Computed values

When W replacing Hf near the interface of amorphous HfO2 on a single WSe2 layer (3.4 Å into the amorphous HfO2 from interface 1, at a site bonded to 6 O) is calculated with TASK (remark: one site in one model; shallow levels aren't counted), the stable charge with the Fermi level at the VBM of monolayer WSe2 is 2 e and the stable charge with the Fermi level at the CBM of monolayer WSe2 is 0.00 e.